DFT results

When one Br_Ti substitutional defect at 2.2 Å depth under the TiN(100) surface is calculated with rev-vdW-DF2 (remark: metastable, as a structure with a displaced host atom lies over 1 eV lower), the Δz of Br from the topmost clean-surface atoms (positive outward) is -2.56 Å, the Δr(Br) relative to the lattice site is 0.36 Å, the Br–N NN distance is 2.20 Å, the Br–Ti NN distance is 2.53 Å, the q_Bader(Br) is -0.19 e and the maximum displacement of the host atoms is 0.46 Å.